Calculated properties

formula; symmetry; theory; E_form [eV per atom]
AuInI4; C2/c, #15; r2SCAN+rVV10; -0.36
Mg2GaPN4; Pmn21, #31; r2SCAN+rVV10; -1.02